DFT results

formula & system & method & remark & μ_Cd (Hirshfeld) [Bohr magnetons] & net spin magnetization [Bohr magnetons] \\
\hline
one Cd atom on free-standing monolayer 1T-ZrS2 with two S vacancies, one in each face and as close as they can be & where it lands & r2SCAN+rVV10 & the spin state depends on the k-mesh & 0.07 & 0.0 \\